DFT results

Crystal, Symmetry, Case, Method, Remark, Result
CaMgSe2, P4/mmm, -, AM05, -, ΔHf -1.65 eV per atom
AlNbO4, F-43m, -, HSE06, -, average electron effective mass 0.69 mₑ
GaCl, Cmcm, -0.8% uniaxial strain along [001], rVV10, -, mean atomic volume 25.8 Å3/atom
NbNi3Si4, R3, -, MACE-MPA-0 (machine-learned potential), -, shear modulus (VRH average) 48.67 GPa; aggregate Young's modulus Y (VRH) 132.9 GPa; elastic modulus C11 221.9 GPa; elastic modulus C12 121.9 GPa; elastic modulus C13 136.9 GPa; elastic modulus C33 256.6 GPa
CaLaRu4P4, Cmmm, -, PBEsol, doubtful: it relaxed to a cell whose proportions differ from the given one's by over 8%, bulk modulus B 124 GPa
hexagonal Co3N, -, +0.75% [0001] uniaxial strain, LDA, -, DOS near EF (about ±0.2 eV) 1.332 states/eV per atom; spin polarization near EF -38.53 %; largest atomic spin magnetic moment 0.769 μB
AlB2P2Sb, P3m1, -, LDA, -, hole effective mass (harmonic mean over directions) 0.293 mₑ
IrCu2, P-3m1, -, HSE06, -, bulk modulus B 205 GPa
MoW2N3, R32, -, PET-MAD-S 1.6 (machine-learned potential), without LO-TO splitting, highest-frequency Γ mode without LO–TO splitting 510 cm-1
ordered Ba0.5Sr0.5Ta2O6, P2/m, -, SOGGA, -, shear modulus (VRH average) 62.28 GPa; aggregate Young's modulus Y (VRH) 161.2 GPa; ω_max(Γ) of the simulation cell 839.7 cm-1; Poisson's ratio (Voigt–Reuss–Hill average) 0.294; longitudinal wave speed cL in a polycrystal 5.223 km s⁻¹; polycrystalline transverse sound velocity 2.819 km s⁻¹
Mg3SSeTe, Imm2, -, PBEsol, -, Debye temperature ΘD from the average sound velocity 234.0 K
TaRhAu2, P4/mmm, -, r²SCAN, -, DOS near EF (about ±0.2 eV) 1.138 states/eV per atom; average Fermi velocity 2.733 10⁵ m/s